ZnRuSr₂N (P4/mmm) by r²SCAN => DOS at the Fermi level 0.45 per eV per atom
Au₄AtCl₃ (Cmm2) by r²SCAN + SOC => r2SCAN band gap with spin-orbit coupling 1.11 eV